Calculated properties

the reaction HCOOH* → COOH* + H* on Rh(211) precovered with 9.4 CO per nm² (1.07 nm² cell) was studied in r2SCAN+rVV10//rev-vdW-DF2 (remark: the same calculation in rev-vdW-DF2 missed its lab check on clean surfaces' barriers; the barrier may be too high, as the path starts above the reactants' lowest state; any barrier to entering the layer is left out; the slab's lower magnetic state isn't used), where its transition-state level on the energy profile, with the gas-phase reactant as zero equals -0.05 eV.
Within r2SCAN+rVV10, the band of the Si-O stretch of OH bonded to Si (mixed with the motion of the slab's own bonds; the higher in wavenumber of 2 such; 2 modes per cell) at the reacting site before the step O-HfCl3* + glycol → O-HfCl2(OCH2CH2OH)* + HCl (earlier: HfCl4 binds at O-H and loses Cl as HCl) on low-cristobalite SiO₂(101) (single-silanol coverage: 4.9 nm⁻²) (1.6 nm² cell) (remark: such values missed their lab check in r2SCAN+rVV10) is found to have a harmonic frequency ω of the band's lowest-frequency mode of 967 cm^-1, a harmonic vibrational frequency of the band's highest mode of 990 cm^-1, a harmonic vibrational wavenumber for light polarised along the surface normal of 974 cm^-1 and an IR frequency in the harmonic approximation, with the E-field along the surface of 985 cm^-1.